Compound & System & Method & Remark & Quadrupole coupling C_Q of ⁶⁷Zn [MHz] \\
\hline
a-InGaZnO₄ (low density, 5.53 g/cc) & Zn atom (bonded to 3 O at 1.87 to 1.93 Å), quenched structure 3, no defects & LAK on r²SCAN geometries & such values missed their lab check; a learned potential made the glass & 53.8 \\